Calculated properties

1. isolated neutral Sc–Zn atom pair, lowest-energy state found, with respect to the isolated atoms: scalar-relativistic r2SCAN (remark: not checked against measurements) interatomic potential energy U(r) at r = 0.2 Å 11546.7 eV, interatomic potential energy U(r) at r = 0.25 Å 7027.6 eV, interatomic potential energy U(r) at r = 0.3 Å 4526.1 eV, interatomic potential energy U(r) at r = 0.35 Å 3078.6 eV, interatomic potential energy U(r) at r = 0.4 Å 2193.3 eV, interatomic potential energy U(r) at r = 0.45 Å 1596.2 eV
2. isolated neutral Pd–Ir atom pair, lowest-energy state found, with respect to the isolated atoms: scalar-relativistic CCSD(T) (remark: not checked against measurements; lacks spin-orbit coupling, which matters here) interatomic potential energy U(r) at r = 1.8 Å 3.559 eV, interatomic potential energy U(r) at r = 2 Å -0.360 eV, interatomic potential energy U(r) at r = 2.2 Å -1.550 eV
3. an isolated pair of neutral S and Sr atoms, lowest electronic state found, relative to the separate atoms: scalar-relativistic MP2 (remark: not checked against measurements) interatomic potential energy U(r) at r = 1.1 Å 82.52 eV, interatomic potential energy U(r) at r = 1.2 Å 54.17 eV, interatomic potential energy U(r) at r = 1.3 Å 35.93 eV, interatomic potential energy U(r) at r = 1.4 Å 24.31 eV, interatomic potential energy U(r) at r = 1.5 Å 16.43 eV, interatomic potential energy U(r) at r = 1.6 Å 10.71 eV
4. isolated neutral Fe–Ag atom pair, lowest-energy state found, with respect to the isolated atoms: scalar-relativistic r2SCAN (remark: not checked against measurements) interatomic potential energy U(r) at r = 2.2 Å -1.035 eV
5. isolated neutral Mn–Pd atom pair, lowest-energy state found, with respect to the isolated atoms: scalar-relativistic MP2 (remark: not checked against measurements) interatomic potential energy U(r) at r = 0.3 Å 7495.7 eV, interatomic potential energy U(r) at r = 0.35 Å 5033.8 eV, interatomic potential energy U(r) at r = 0.4 Å 3505.6 eV, interatomic potential energy U(r) at r = 0.45 Å 2511.6 eV, interatomic potential energy U(r) at r = 0.5 Å 1849.6 eV, interatomic potential energy U(r) at r = 0.6 Å 1011.7 eV
6. isolated neutral Sr–Ir atom pair, lowest-energy state found, with respect to the isolated atoms: scalar-relativistic Hartree-Fock (remark: not checked against measurements; lacks spin-orbit coupling, which matters here) interatomic potential energy U(r) at r = 1.1 Å 146.5 eV, interatomic potential energy U(r) at r = 1.2 Å 92.06 eV, interatomic potential energy U(r) at r = 1.3 Å 58.10 eV, interatomic potential energy U(r) at r = 1.4 Å 36.61 eV, interatomic potential energy U(r) at r = 1.5 Å 22.99 eV, interatomic potential energy U(r) at r = 1.6 Å 14.45 eV
7. an isolated pair of neutral N and P atoms, lowest electronic state found, relative to the separate atoms: scalar-relativistic Hartree-Fock (remark: not checked against measurements) interatomic potential energy U(r) at r = 0.35 Å 757.1 eV, interatomic potential energy U(r) at r = 0.4 Å 536.3 eV, interatomic potential energy U(r) at r = 0.45 Å 390.6 eV, interatomic potential energy U(r) at r = 0.5 Å 292.4 eV, interatomic potential energy U(r) at r = 0.6 Å 176.5 eV, interatomic potential energy U(r) at r = 0.7 Å 114.2 eV
8. isolated neutral He–W atom pair, lowest-energy state found, with respect to the isolated atoms: scalar-relativistic Hartree-Fock (remark: not checked against measurements; lacks spin-orbit coupling, which matters here) interatomic potential energy U(r) at r = 0.6 Å 144.6 eV, interatomic potential energy U(r) at r = 0.7 Å 87.13 eV, interatomic potential energy U(r) at r = 0.8 Å 54.79 eV, interatomic potential energy U(r) at r = 0.9 Å 35.27 eV, interatomic potential energy U(r) at r = 1 Å 22.93 eV, interatomic potential energy U(r) at r = 1.1 Å 14.98 eV
9. isolated neutral Cl–Ar atom pair, lowest-energy state found, with respect to the isolated atoms: scalar-relativistic r2SCAN (remark: not checked against measurements) interatomic potential energy U(r) at r = 0.15 Å 10762.5 eV, interatomic potential energy U(r) at r = 0.2 Å 6182.5 eV, interatomic potential energy U(r) at r = 0.25 Å 3929.6 eV, interatomic potential energy U(r) at r = 0.3 Å 2722.0 eV, interatomic potential energy U(r) at r = 0.35 Å 1895.5 eV, interatomic potential energy U(r) at r = 0.4 Å 1345.0 eV
10. isolated neutral Cl–Pd atom pair, lowest-energy state found, with respect to the isolated atoms: scalar-relativistic ωB97M-V (remark: not checked against measurements) interatomic potential energy U(r) at r = 0.6 Å 815.6 eV, interatomic potential energy U(r) at r = 0.7 Å 493.7 eV, interatomic potential energy U(r) at r = 0.8 Å 293.7 eV, interatomic potential energy U(r) at r = 0.9 Å 174.8 eV, interatomic potential energy U(r) at r = 1 Å 106.4 eV, interatomic potential energy U(r) at r = 1.1 Å 66.30 eV
11. isolated neutral Si–Ir atom pair, lowest-energy state found, with respect to the isolated atoms: scalar-relativistic CCSD(T) (remark: not checked against measurements; lacks spin-orbit coupling, which matters here) interatomic potential energy U(r) at r = 1.5 Å 6.613 eV, interatomic potential energy U(r) at r = 1.6 Å 1.819 eV, interatomic potential energy U(r) at r = 1.8 Å -3.228 eV, interatomic potential energy U(r) at r = 2 Å -4.781 eV
12. isolated neutral N–Os atom pair, lowest-energy state found, with respect to the isolated atoms: scalar-relativistic ωB97M-V (remark: not checked against measurements; lacks spin-orbit coupling, which matters here) interatomic potential energy U(r) at r = 1.4 Å -3.183 eV, interatomic potential energy U(r) at r = 1.5 Å -4.811 eV
13. isolated neutral F–Sc atom pair, lowest-energy state found, with respect to the isolated atoms: scalar-relativistic ωB97M-V (remark: not checked against measurements) interatomic potential energy U(r) at r = 0.9 Å 47.96 eV, interatomic potential energy U(r) at r = 1 Å 28.35 eV, interatomic potential energy U(r) at r = 1.1 Å 15.75 eV, interatomic potential energy U(r) at r = 1.2 Å 7.246 eV, interatomic potential energy U(r) at r = 1.3 Å 1.560 eV, interatomic potential energy U(r) at r = 1.4 Å -2.075 eV
14. isolated neutral P–Ti atom pair, lowest-energy state found, with respect to the isolated atoms: scalar-relativistic CCSD(T) (remark: not checked against measurements; less sure, as one determinant describes the pair poorly) interatomic potential energy U(r) at r = 1.6 Å 2.526 eV, interatomic potential energy U(r) at r = 2 Å -2.161 eV
15. isolated neutral He–Sn atom pair, lowest-energy state found, with respect to the isolated atoms: scalar-relativistic CCSD(T) (remark: not checked against measurements) interatomic potential energy U(r) at r = 0.1 Å 6729.2 eV, interatomic potential energy U(r) at r = 0.125 Å 4644.8 eV, interatomic potential energy U(r) at r = 0.15 Å 3383.1 eV, interatomic potential energy U(r) at r = 0.2 Å 2013.9 eV, interatomic potential energy U(r) at r = 0.25 Å 1306.3 eV, interatomic potential energy U(r) at r = 0.3 Å 877.6 eV
16. isolated neutral Xe–Pt atom pair, lowest-energy state found, with respect to the isolated atoms: scalar-relativistic LDA (remark: not checked against measurements) interatomic potential energy U(r) at r = 0.9 Å 537.6 eV, interatomic potential energy U(r) at r = 1 Å 338.5 eV, interatomic potential energy U(r) at r = 1.1 Å 213.8 eV